TiMoZrS3Se3 (R3, #146) by vdW-DF-C09 => D(E) averaged from about 0.2 eV below to about 0.2 eV above E_F 0.616 states/eV per atom, spin polarization near the Fermi level 17.66 %, highest spin magnetic moment among all atomic sites 0.795 μ_B
W-Pd compound W3Pd2 (I4/mmm, #139) by rMS-RPBEl => D(E) averaged from about 0.2 eV below to about 0.2 eV above E_F 0.737 states/eV per atom